Computed values

formula & space group & expt. & method & remark & formation energy [eV/atom] \\
\hline
MgZn$_3$Se$_3$Te & P3m1 & - & HSE06 & - & -0.92 \\
Ta$_2$W$_4$Ti & R-3m & - & r2SCAN & - & -0.04 \\
HfAuAg2 & I4/mmm & - & HSE06 & - & -0.09 \\
W3MoSO7 & Pm & - & HSE06+D3(BJ) & - & -1.69 \\
W$_2$Ru & Cmmm & - & PET-OMat-S (machine-learned potential) & - & 0.19 \\
rhombohedral NaN$_3$ & - & formation enthalpy = 21.71 kJ/mol (298 K) & PET-OMat-S (machine-learned potential) & - & -0.20 \\
BaYAgS2Te & Cmcm & - & PBEsol & - & -1.51 \\
InGaNSb & Pm & - & TM & doubtful: it includes the strain energy of another functional's geometry & 0.05 \\
AgMg$_5$ & P-62m & - & RPA@r2SCAN & - & -0.04 \\
SrPb$_5$Te$_6$ & C2/m & - & optPBE-vdW & - & -0.66 \\
HgZnSeTe & P3m1 & - & BLYP & - & -0.46 \\
BeSiSb2 & I-42d & - & PET-OMAD-S (machine-learned potential) & - & 0.08 \\